Simulation summary

| Crystal | System | Method | Remark | Defect level (+2/+1) above EV of 4H-SiC [eV] |
|---|---|---|---|---|
| Si on C's site near the interface of SiO2 on 4H-SiC(11-20) | 0.3 Å into the 4H-SiC from interface 2, at a site bonded to 1 O + 3 Si | HISS | one site in one model; includes a wider rearrangement of the stack; its depth differs with its charge; the same calculation in HSE06 missed its lab check | 1.59 |